First-principles data

Task: estimate the optB88-vdW on rev-vdW-DF2 geometries result for an ordered monolayer of the carboxylic acid C3H6O2 (R-COOH → RCOO* + H*, R = ethyl, H* on a surface anion) on bare (-111) surface of the monoclinic polymorph of HfO2 (remark: this kind of calculation missed its lab check).
Answer: surface density that minimises the energy per molecule, of the two values 2.29 and 4.58 2.29 molecules/nm²

Task: estimate the optB88-vdW on rev-vdW-DF2 geometries result for an ordered monolayer of the thiol C10H5F17S (R-SH → RS* + H*, R = 1H,1H,2H,2H-perfluorodecyl, H* on a surface anion) on pristine α-Al2O3(0001) (remark: this kind of calculation missed its lab check; at one density or more, a surface atom has sunk, which raises the work function, and another form may be as low).
Answer: packing density with the lowest energy per molecule among 2.04, 2.56 and 3.41 2.04 molecules/nm²

Q: What does rev-vdW-DF2 give for an ordered monolayer of the phosphonic acid C18H39O3P (R-PO(OH)2 → RPO3H* + ½ H2, R = octadecyl) on bare Cu(111) (remark: this kind of calculation missed its lab check)?
A: The packing density with the lowest energy per molecule among 3.64, 4.55 and 5.21 is 5.21 molecules/nm².